First-principles data

As substituting for P (site 3 of 3) in La2Pd3AgP4 (P-4m2) (12.5% As) was studied in optB86b-vdW, where its DOS near EF (about ±0.4 eV) equals 0.331 states/eV per atom.
triclinic VNbNaScO7 (P1, triclinic) was studied in PET-OMat-S (machine-learned potential), where its transverse wave speed cT in a polycrystalline solid equals 3.049 km/s and its Debye temperature ΘD from the average sound velocity equals 416.7 K.
Within HISS, rhombohedral chromium aluminum carbide (Cr2AlC) (R-3m, rhombohedral) (remark: doubtful: the result may owe much to the strain of another method's geometry) is found to have a DOS near EF (about ±0.4 eV) of 0.282 states/eV per atom, a near-EF spin polarization of 0.01 % and a highest spin moment of any atom of 2.546 μB.
Within GGA-PBEsol, monoclinic AgSrSbSe3 (P2_1/m, monoclinic) is found to have a compression modulus of 43 GPa.
Within PET-MAD-S 1.6 (machine-learned potential), tetragonal intermetallic Ta2Pd (P4/nmm, tetragonal) is found to have a lowest zone-center optical phonon frequency (negative if imaginary) of 80.31 1/cm.
Within r²SCAN, a (100)-oriented orthorhombic Co2SrGeN surface (Cmcm, orthorhombic) (7.8 Å thin film) is found to have an electron work function of 3.6 eV.
Within DFT-LDA, a (001)-oriented orthorhombic intermetallic Mg6Sn5Bi surface (Immm, orthorhombic) (21.7 Å thin film) (remark: doubtful: it includes the strain energy of another functional's geometry) is found to have a surface formation energy of 0.6 J m⁻².
A V_S⁰ center in hexagonal Zr3N2S (P6_3/mmc, hexagonal) (48 atoms/cell) was studied in r²SCAN, where its DOS near EF (about ±0.4 eV) equals 0.342 states/eV per atom.
Within GGA-PBEsol, triclinic Cd4ZnHgTe6 (cadmium zinc mercury telluride) (P1, triclinic) is found to have a heat of formation of -0.3 eV/atom.
monoclinic intermetallic Mn2Co5 (C2/m, monoclinic) was studied in HSE, where its calculated band-gap energy equals 0.0 eV.
A V_Ta⁰ center in hexagonal intermetallic LaTa6Sn6 (P6/mmm, hexagonal) (26 atoms/cell) was studied in vdW-DF3-opt2, where its DOS near EF (about ±0.4 eV) equals 0.532 states/eV per atom.
The (11-20) surface of SrCu (R-3m) (4.3 Å film) was studied in BEEF-vdW (remark: doubtful), where its DOS near EF (about ±0.2 eV) equals 0.512 states/eV per atom.
Within HSE, a (11-20)-oriented rhombohedral intermetallic BaPd2Au surface (R-3m, rhombohedral) (11.6 Å thin film) is found to have an electron work function of 3.5 eV.
A Zn_Mg center in tetragonal intermetallic MgPt2Ga (I4/mmm, tetragonal) (site fraction 1/8) was studied in r²SCAN, where its DOS near EF (about ±0.4 eV) equals 0.240 states/eV per atom.
Within HSE, a slab model of the (100) surface of intermetallic ScAgGa (~9 Å thick ({11-20} of the parent hexagonal lattice), outermost Ag replaced by Au) is found to have an electron work function of 4.5 eV.
Within r²SCAN, a neutral Te vacancy (5-fold site) in CsLaCdTe3 (Cmcm) (36-atom cell) is found to have a calculated widest gap in the density of states around EF of 1.695 eV and a calculated electronic gap between occupied and empty levels of 1.695 eV.